First-principles data

| Compound | Space group | System | Theory | Remark | Result |
|---|---|---|---|---|---|
| barium yttrium tungsten oxide (Ba₃Y₂WO₉) | Immm, orthorhombic | - | r2SCAN meta-GGA | - | volume 15.5 Å³/atom |
| BaGe₄O₉ (barium tetragermanate) | P321, trigonal | Ni_Ge defect | r2SCAN, against HSE06's band edges | - | donor transition level below the conduction band minimum 4.67 eV; acceptor ionization energy 3.34 eV |
| lanthanum platinum boride (LaPt₆B₂) | P6/mmm, hexagonal | (0001) face, slab: large | RPBE | - | E_ads(O) from RPBE 0.62 eV; CO adsorption energy using the revised PBE functional of Hammer, Hansen and Nørskov -1.65 eV; DFT-RPBE adsorption energy of atomic oxygen minus that of CO 2.276 eV |
| calcium magnesium titanium fluoride (Ca₃MgTi₈F₄₀) | Cm, monoclinic | - | PBE0 | - | density 2.68 g/cm³; decomposition energy ΔE_d (compound minus competing phases) 39 meV per atom |
| Bi12GaO20 | I23 | - | r2SCAN+rVV10 | - | volume 15.4 Å³/atom |
| BaSm4Si3O12Se | P-6 | - | r2SCAN meta-GGA | 4f moments left out | net magnetic moment μ 0.00 μ_B/atom |
| Eu-Cu-Al compound EuCu₂Al₃ | P6/mmm, hexagonal | (101̄0) face | PET-MAD | - | MLIP molecular adsorption energy of N₂ (MLIP-relaxed structures) -0.17 eV |
| erbium copper antimonide (Er₂CuSb₄) | P4̄m2, tetragonal | - | r2SCAN meta-GGA | - | volume 24.7 Å³/atom |